Calculated properties

formula & space group & theory & remark & result \\
\hline
orthorhombic ordered Sn$_{0.5}$Ge$_{0.5}$Te & Pnma, #62 & r²SCAN + spin-orbit coupling & The undoped crystal's own electrons and holes change the coefficient by 10 μV/K or more up to 10¹⁸ per cm³ at 300 K, up to 10¹⁹ at 600 K and up to 10²⁰ at 900 K, and the second set's often at heavier doping and lower temperature too. Those values, of which some even have their sign reversed, hang on the gap, and on giving electrons and holes the same relaxation time. r2SCAN usually makes a gap too narrow. HSE06 gives these bands a gap of 0.47 eV & undoped electrical conductivity over relaxation time along the a axis at 300 K 0.016 ×10¹⁸ per Ω m s; undoped electrical conductivity over relaxation time along the a axis at 600 K 0.38 ×10¹⁸ per Ω m s; undoped electrical conductivity over relaxation time along the a axis at 900 K 1.3 ×10¹⁸ per Ω m s \\
TeSe2O6 & P21/c & r²SCAN + spin-orbit coupling & - & intrinsic conductivity per unit relaxation time (σ/τ) at T = 900 K 2.1e-05 ×10¹⁸ per Ω m s \\
orthorhombic CsSnPS$_{4}$ & Pnma, #62 & r²SCAN + spin-orbit coupling & - & intrinsic conductivity per unit relaxation time (σ/τ) at T = 900 K 2.9e-05 ×10¹⁸ per Ω m s \\
rhombohedral ordered Hg$_{0.2}$Cd$_{0.8}$Te & R3m, #160 & r²SCAN + spin-orbit coupling & The undoped crystal's own electrons and holes change the coefficient by 10 μV/K or more up to 10¹⁸ per cm³ at 600 K and up to 10¹⁹ at 900 K, and the second set's often at heavier doping and lower temperature too. Those values, of which some even have their sign reversed, hang on the gap, and on giving electrons and holes the same relaxation time. r2SCAN usually makes a gap too narrow. HSE06 gives these bands a gap of 0.75 eV & intrinsic c-axis conductivity normalised by the relaxation time τ at 300 K 0.00027 ×10¹⁸ per Ω m s; intrinsic c-axis conductivity normalised by the relaxation time τ at 600 K 0.036 ×10¹⁸ per Ω m s; intrinsic c-axis conductivity normalised by the relaxation time τ at 900 K 0.21 ×10¹⁸ per Ω m s \\
hexagonal Ba$_{2}$Zn$_{2}$Sb$_{2}$O & P6$_{3}$/mmc, #194 & r²SCAN + spin-orbit coupling & The undoped crystal's own electrons and holes change the coefficient by 10 μV/K or more up to 10¹⁹ per cm³ at 900 K, and the second set's often at heavier doping and lower temperature too. Those values hang on the gap, and on giving electrons and holes the same relaxation time. r2SCAN usually makes a gap too narrow. HSE06 gives these bands a gap of 0.85 eV & intrinsic conductivity per unit relaxation time (σ/τ) at T = 300 K 6.7e-06 ×10¹⁸ per Ω m s \\
cubic copper vanadium selenide (Cu$_{3}$VSe$_{4}$) & P$\bar{4}$3m, #215 & HSE06 + spin-orbit coupling & - & intrinsic conductivity per unit relaxation time (σ/τ) at T = 900 K 0.00050 ×10¹⁸ per Ω m s \\
trigonal Sr$_{3}$TeS$_{2}$ & P$\bar{3}$m1, #164 & HSE06 + spin-orbit coupling & - & intrinsic conductivity per unit relaxation time (σ/τ) at T = 900 K 2e-05 ×10¹⁸ per Ω m s \\
trigonal GST-225 & - & r²SCAN + spin-orbit coupling & The undoped crystal's own electrons and holes change the coefficient by 10 μV/K or more up to 10¹⁸ per cm³ at 300 K, up to 10¹⁹ at 600 K and up to 10²⁰ at 900 K, and the second set's often at heavier doping and lower temperature too. Those values hang on the gap, and on giving electrons and holes the same relaxation time. r2SCAN usually makes a gap too narrow. HSE06 gives these bands a gap of 0.25 eV & undoped electrical conductivity over relaxation time along the a axis at 900 K 5.4 ×10¹⁸ per Ω m s; intrinsic c-axis conductivity normalised by the relaxation time τ at 600 K 0.33 ×10¹⁸ per Ω m s; intrinsic c-axis conductivity normalised by the relaxation time τ at 900 K 1.8 ×10¹⁸ per Ω m s \\
K3BAs2 & C2/c & HSE06 + spin-orbit coupling & - & σ/τ (undoped, best-conducting axis, 900 K) 3.3e-05 ×10¹⁸ per Ω m s; second-largest principal value of intrinsic σ/τ at 900 K 1.9e-05 ×10¹⁸ per Ω m s; electrical conductivity divided by relaxation time (undoped, third-best conducting axis, 900 K) 1.1e-05 ×10¹⁸ per Ω m s \\
β-cadmium diphosphide & P4$_{3}$2$_{1}$2, #96 & r²SCAN + spin-orbit coupling & - & intrinsic c-axis conductivity normalised by the relaxation time τ at 900 K 0.00042 ×10¹⁸ per Ω m s \\
Bi2Ge3S6 & R3m & r²SCAN + spin-orbit coupling & The undoped crystal's own electrons and holes change the coefficient by 10 μV/K or more up to 10²¹ per cm³ at 300 K, up to 10²¹ at 600 K and up to 10²¹ at 900 K, and the second set's often at heavier doping and lower temperature too. Those values, of which some even have their sign reversed, hang on the overlap, and on giving electrons and holes the same relaxation time. r2SCAN can close a real gap. HSE06 gives these bands no gap & intrinsic c-axis conductivity normalised by the relaxation time τ at 300 K 8.5 ×10¹⁸ per Ω m s; intrinsic c-axis conductivity normalised by the relaxation time τ at 600 K 8.4 ×10¹⁸ per Ω m s; intrinsic c-axis conductivity normalised by the relaxation time τ at 900 K 8.6 ×10¹⁸ per Ω m s \\
WSeS & P-3m1 & HSE06 + spin-orbit coupling & - & intrinsic conductivity per unit relaxation time (σ/τ) at T = 600 K 2e-05 ×10¹⁸ per Ω m s \\
tetragonal Ba$_{5}$Hf$_{4}$S$_{13}$ & I4/mmm, #139 & r²SCAN + spin-orbit coupling & The undoped crystal's own electrons and holes change the coefficient by 10 μV/K or more up to 10¹⁹ per cm³ at 900 K, and the second set's often at heavier doping and lower temperature too. Those values hang on the gap, and on giving electrons and holes the same relaxation time. r2SCAN usually makes a gap too narrow. HSE06 gives these bands a gap of 1.37 eV & intrinsic c-axis conductivity normalised by the relaxation time τ at 600 K 2.4e-05 ×10¹⁸ per Ω m s; intrinsic c-axis conductivity normalised by the relaxation time τ at 900 K 0.00074 ×10¹⁸ per Ω m s \\
hexagonal GeSb4Te7 & P-3m1 & HSE06 + spin-orbit coupling & - & intrinsic c-axis conductivity normalised by the relaxation time τ at 300 K 0.0069 ×10¹⁸ per Ω m s; intrinsic c-axis conductivity normalised by the relaxation time τ at 600 K 0.10 ×10¹⁸ per Ω m s; intrinsic c-axis conductivity normalised by the relaxation time τ at 900 K 0.55 ×10¹⁸ per Ω m s \\
monoclinic C$_{6}$H$_{4}$Cu$_{2}$N$_{4}$S$_{2}$ & P2$_{1}$/c, #14 & HSE06 + spin-orbit coupling & - & σ/τ (undoped, best-conducting axis, 900 K) 7.9e-05 ×10¹⁸ per Ω m s; second-largest principal value of intrinsic σ/τ at 900 K 2.2e-05 ×10¹⁸ per Ω m s \\
rhombohedral Sn$_{3}$As$_{2}$Te$_{2}$S$_{4}$ & R$\bar{3}$m, #166 & r²SCAN + spin-orbit coupling & The undoped crystal's own electrons and holes change the coefficient by 10 μV/K or more up to 10¹⁸ per cm³ at 300 K, up to 10¹⁹ at 600 K and up to 10²⁰ at 900 K, and the second set's often at heavier doping and lower temperature too. Those values hang on the gap, and on giving electrons and holes the same relaxation time. r2SCAN usually makes a gap too narrow. HSE06 gives these bands a gap of 0.18 eV & intrinsic c-axis conductivity normalised by the relaxation time τ at 300 K 0.21 ×10¹⁸ per Ω m s; intrinsic c-axis conductivity normalised by the relaxation time τ at 600 K 1.3 ×10¹⁸ per Ω m s; intrinsic c-axis conductivity normalised by the relaxation time τ at 900 K 3.3 ×10¹⁸ per Ω m s \\